Computed values

Compound & System & Functional & Remark & Result \\
\hline
h-BN & O–vacancy defect pair (O$_\text{N}$–v$_\text{B}$), at the measured lattice, charge -1, spin 1/2, about C2v symmetry, nucleus: B with 3 N at 1.39 to 1.47 Å, 1.39 Å from the atom with the most spin, mean of 2 alike & DFT-HSE06 & - & quadrupole coupling eQVzz/h of ¹¹B 3.60 MHz; field-gradient asymmetry η 0.38; net spin on the atom (in its Voronoi cell) -0.005 electrons; net s spin on the atom (in its PAW sphere) -0.002 electrons; net p spin on the atom (in its PAW sphere) -0.008 electrons \\
bare tetragonal SrTiO3(001), SrO-ended & ordered monolayer of the phosphonic acid C4H11O3P (R-PO(OH)2 → RPO3H* + H*, R = butyl, H* on a surface anion) & rev-vdW-DF2 & not checked against measurements; a small difference, which magnifies errors; at one density or more, protons moved, so the layer isn't quite the equation's product & reaction energy per added molecule (on going from 3.30 to 4.95 per nm², negative if favourable) -2.5 eV \\
O-precovered Ru(0001) (0.25 ML, hcp sites, 2×2) & C atom (in CH3; bonded to 3 H, and to Ru of the surface) of reacted ZnMe2 (split into CH3Zn (on Ru) and CH3 (on Ru)), surface concentration Γ = 0.99 nm⁻² & PBEsol ΔSCF on r²SCAN+rVV10 geometries & not checked against measurements; other products may be lower & core-level C 1s binding-energy shift (relative to C bonded to 3 H and Zn in gaseous ZnMe2, after adding the adsorbate-free surface's work function) -1.92 eV \\
α-Al$_{2}$O$_{3}$ & N–N defect pair (N$_\text{O}$–N$_\text{O}$), charge +1, C1 symmetry, local vibrational mode: the only one, mainly a stretch of N-N & DFT-r2SCAN & its lab check passed, but had no case like this & harmonic wavenumber 966 cm-1; harmonic wavenumber (¹⁵N in place of ¹⁴N at both of the defect's N) 935 cm-1 \\
near-interface Ga dangling bond (3 × N back bonds) with NH$_{2}$ added, SiO$_{2}$ on polar GaN faces & 0.6 Å from the SiO$_{2}$/Ga-face GaN(0001) interface (interface 1), on the GaN side & HISS & one site in one model; a metastable level in HSE06; a lower structure may be missing; the passivant also bonds to other atoms; its depth differs with its charge; the same calculation in HSE06 missed its lab check & transition level above valence band of GaN (+2/+1) 1.45 eV; transition level above valence band of GaN (+1/0) 0.66 eV \\
gas-phase electron-impact dissociative ionization TaCl$_{5}$(AsH$_{3}$) + e⁻ → AsH$_{3}$⁺ + TaCl$_{5}$ + 2e⁻ & - & CCSD(T)//ωB97X-D3(BJ) & not checked against measurements & thermochemical threshold energy at 0 K 10.18 eV \\
HfO$_{2}$(001) (monoclinic, hydroxylated, bridging OH at 7.6 nm⁻²) & O atom (bonded to Ru, and to Hf of the surface) of intact adsorbed RuO4, surface concentration Γ = 0.95 nm⁻² & r²SCAN on r²SCAN+rVV10 geometries & - & Bader charge of O (ground state) -0.70 e \\
WSe$_{2}$ & primary knock-on tungsten atom, 2H polytype, 6-fold Se-coordinated, 150-atom supercell at 0 K, r2SCAN+rVV10 lattice constants, recoil along [1 -0.71 -0.29 -0.73], 24° from the nearest bond direction, impact parameter 1.0 Å to the Se atom 2.3 Å ahead, single trajectory at a 27.1 eV recoil & DFT-r2SCAN & not checked against measurements & potential energy over the perfect crystal's (at the trajectory's highest frame) 20.95 eV \\